| formula | symmetry | method | ħω_p (intraband, unscreened) [eV] | minimum unscreened ħω_p over polarizations [eV] | lowest plasmon excitation energy [eV] | plasmonic FOM (−Re ε/Im ε) at 633 nm | solar absorptance αs (opaque) [%] | daylight transmission at 10 nm thickness [%] |
|---|---|---|---|---|---|---|---|---|
| Zr3Pd4Zn4 | Immm, No. 71 | r2SCAN meta-GGA | 4.21 | 2.63 | 12.65 | 0.40 | 36 | 26 |